DFT results

We ran rev-vdW-DF2 on the reaction Ru(PhEt)(chd)* → Ru(cyclo[CH2CHCHCHCHCH])(PhEt)* + H* on Ru(0001) precovered with 7.5 O per nm² (1.59 nm² cell, PhEt: ethylbenzene, chd: 1,3-cyclohexadiene) (remark: this method missed its lab check on clean surfaces' barriers) and found that its E_TS − E_IS, with the adsorbed reactant as initial state is 0.45 eV and its TS energy shift, covered minus clean surface, gas-referenced is -0.31 eV.
When the reaction Mo(CH2CHCHCH2)2(CH2CHCCH2)* → Mo(CH2CHCHCH2)2* + CH2CHCCH2* on Mo(110) is calculated with RPBE//rev-vdW-DF2 (remark: only an estimate, as no saddle converged; further bonds break past the saddle), the E_TS − E_IS, with the adsorbed reactant as initial state is 0.45 eV.
We ran rev-vdW-DF2 on the reaction Al(CH3)3F* → Al(CH3)3* + F* on Rh(111) (remark: this method missed its lab check; a bond is so stretched that an adsorbate may be little more than its pieces; a pose with a barely broken bond is lower; only an estimate, as no saddle converged) and found that its E_TS − E_IS, with the adsorbed reactant as initial state is 0.25 eV.
We ran r2SCAN+rVV10//rev-vdW-DF2 on the reaction Ir(MeCp)(chd)* → Ir(cyclo[CH2CHCHCHCHCH])(MeCp)* + H* on Ir(211) (chd: 1,3-cyclohexadiene) (remark: the same calculation in rev-vdW-DF2 missed its lab check; DFT didn't follow the whole path) and found that its E_TS − E_IS, with the adsorbed reactant as initial state is 1.00 eV and its E_a,app (from the gas-phase reactant) is -4.58 eV.